Crystal  Space group  Functional  Result
Cs4GeSiS6  Cm, monoclinic  r2SCAN+rVV10  shear modulus μ 8.0 GPa; Young's modulus of elasticity 21.0 GPa; Poisson ratio (ν) 0.31; density 3.47 g cm⁻³; bulk modulus −V(∂P/∂V) 18.3 GPa; A^U 2.8
Zr3IrGa5  P-62m  r2SCAN meta-GGA  optical dielectric constant (real part, 633 nm) 12; imaginary part of the dielectric function at 633 nm 24
CaY3Rh4  P4/mmm  r2SCAN meta-GGA  shear modulus μ 39.4 GPa; Young's modulus of elasticity 105 GPa; Poisson ratio (ν) 0.33; density 7.54 g cm⁻³; bulk modulus −V(∂P/∂V) 106 GPa; A^U 0.02
intermetallic CrMnCuAu  I-4m2, tetragonal  r2SCAN meta-GGA  Js 0.032 T; spin polarisation P(EF) 0.0 %
intermetallic IrAu8  I4/mmm, tetragonal  r2SCAN meta-GGA  ε2^inter(3 eV) 9.7; ε2^inter(5 eV) 5.2
barium palladium gold antimonide (Ba2Pd6AuSb)  C2/m, monoclinic  r2SCAN meta-GGA  ratio of absorption cross-section to particle volume for a small sphere suspended in water at wavelengths of 400 to 700 nm 18 μm²/μm³; ratio of absorption cross-section to particle volume for a small sphere suspended in water at wavelengths of 700 to 1350 nm 5.4 μm²/μm³
Ca5Al5Bi  P-6m2  r2SCAN meta-GGA  ε2^inter(3 eV) 14; ε2^inter(5 eV) 5.6
intermetallic ScNi12Sn3  P4/mmm, tetragonal  r2SCAN meta-GGA  number of 5p electrons per tin atom in filled states 3.0; occupied Sn 5p band center relative to the Fermi level -4.57 eV
Zn5Al  Amm2  r2SCAN meta-GGA  optical dielectric constant (real part, 633 nm) -39; imaginary part of the dielectric function at 633 nm 53
intermetallic TiV5Ru6  Immm, orthorhombic  r2SCAN meta-GGA  EFG tensor eigenvalue Vzz for Ti -0.18 ×10²¹ V/m²; asymmetry parameter η of the Ti EFG tensor 0.56; magnitude of e²qQ/h at the Ti site 1.10 MHz; highest Ti NQR frequency 0.227 MHz
intermetallic La2MgCu2  P4/mbm, tetragonal  r2SCAN meta-GGA  number of 5d electrons per lanthanum atom in filled states 2.6; occupied La 5d band center relative to the Fermi level -1.77 eV; number of 4f electrons per lanthanum atom in filled states 0.2; occupied La 4f band center relative to the Fermi level -1.43 eV; number of 3d electrons per copper atom in filled states 9.7; occupied Cu 3d band center relative to the Fermi level -3.30 eV
Ni2SrGeP  I4mm, tetragonal  r2SCAN meta-GGA  ε2^inter(3 eV) 7.9; ε2^inter(5 eV) 6.7
Ni8Ge2P  Immm  r2SCAN meta-GGA  optical dielectric constant (real part, 633 nm) -6.6; imaginary part of the dielectric function at 633 nm 17
cesium potassium mercury chloride (Cs2KHgCl5)  Cmc21, orthorhombic  r2SCAN+rVV10  average Bader charge of Cs 0.86 e; average Bader charge of K 0.85 e; average Bader charge of Hg 0.91 e; average Bader charge of Cl -0.70 e
Sr3Te2Se  Immm  r2SCAN+rVV10  energy offset between the first and second valence bands 0.03 eV
Ni2Mn3FeP6O24  P1, triclinic  r2SCAN+U  Fe magnetic moment 4.00 μ_B
Ni3PtAl4  P4/mmm  r2SCAN meta-GGA  elastic tensor component C11 216 GPa; elastic tensor component C12 161 GPa; elastic tensor component C13 169 GPa; elastic tensor component C33 222 GPa; elastic tensor component C44 120 GPa; elastic tensor component C66 119 GPa
SrIr6In12  R-3m  r2SCAN meta-GGA  ΔHf -0.26 eV per atom
intermetallic Ti6RhZn  Pm-3, cubic  r2SCAN meta-GGA  ΔHf -0.28 eV per atom
intermetallic V5W4Cr  P4/mmm, tetragonal  r2SCAN meta-GGA  density 12.3 g cm⁻³
GaHgSeCl  P3m1, trigonal  r2SCAN+rVV10  EFG tensor eigenvalue Vzz for Ga -5.51 ×10²¹ V/m²; asymmetry parameter η of the Ga EFG tensor 0.00; magnitude of e²qQ/h at the Ga site 22.8 MHz; highest Ga NQR frequency 11.4 MHz; EFG tensor eigenvalue Vzz for Se -12.2 ×10²¹ V/m²; asymmetry parameter η of the Se EFG tensor 0.00
FeTl2Cl3F  Immm, orthorhombic  r2SCAN+U+rVV10  first-neighbor distance r(Fe–F) 1.99 Å; first-neighbor distance r(Fe–Cl) 2.52 Å; first-neighbor distance r(Tl–Cl) 3.17 Å
palladium gold phosphide (Pd7AuP2)  I4/mmm, tetragonal  r2SCAN meta-GGA  ε2^inter(0.5 eV) 75; ε2^inter(0.75 eV) 44; ε2^inter(1 eV) 35; ε2^inter(1.25 eV) 25; ε2^inter(1.5 eV) 17; ε2^inter(2 eV) 14
UP4S12  I41/a, tetragonal  r2SCAN+rVV10 shifted to the HSE06 gap  real part of the refractive index at 589 nm with the electric field perpendicular to c 2.25; refractive index nc at 589 nm 2.49